compound & space group & theory & result \\
\hline
Sr2Pd6AuSb & C2/m & r²SCAN & N(E$_F$) with SOC 0.37 per eV per atom \\
BaWF$_5$ & C2/c & r²SCAN+U & shear modulus 13.7 GPa; modulus of elasticity in tension 37.8 GPa; lateral contraction ratio ν 0.38; mass per unit volume 5.01 g/cm^3; incompressibility K 52.7 GPa; Ranganathan–Ostoja-Starzewski anisotropy index 37 \\
CeTe$_4$Br$_6$ & C2/m & r²SCAN+rVV10 & hole effective mass along b 0.68 m_0; hole eff. mass (13° from bc-plane normal) 2.0 m_0; m$_h$ at 13° to [001] 5.2 m_0 \\
La2Pt3Zn4Ga & P-4m2 & r²SCAN & average Bader volume per La atom 21.4 Å^3; average Bader volume per Pt atom 25.2 Å^3; average Bader volume per Zn atom 14.3 Å^3; average Bader volume per Ga atom 17.4 Å^3 \\
SrY$_4$S$_6$ & Cmcm & r²SCAN & shear modulus 39.3 GPa; modulus of elasticity in tension 100 GPa; lateral contraction ratio ν 0.27; mass per unit volume 4.10 g/cm^3; incompressibility K 72.9 GPa; Ranganathan–Ostoja-Starzewski anisotropy index 0.41 \\
AgAl$_2$O(BO$_3$)$_2$ & C2 & r²SCAN shifted to the HSE06 gap & long-wavelength refractive index 1.84; high-frequency dielectric constant 3.39; real refractive index (589 nm) 2.59; long-wavelength birefringence 0.144; birefringence value (Δn) at λ = 589 nm 2.078; photon energy hν at the 1 per micron onset of direct absorption 1.84 eV \\
Fe$_3$Co$_3$Si$_2$ & R3m & r²SCAN & imaginary part of the interband dielectric function at 0.5 eV 14; imaginary part of the interband dielectric function at 0.75 eV 3.7; imaginary part of the interband dielectric function at 1 eV 2.1; imaginary part of the interband dielectric function at 1.25 eV 9.1; imaginary part of the interband dielectric function at 1.5 eV 14; imaginary part of the interband dielectric function at 2 eV 26 \\
Ni$_2$InS$_3$ & P-3m1 & HSE06 & theoretical E$_{gap}$ 0.00 eV \\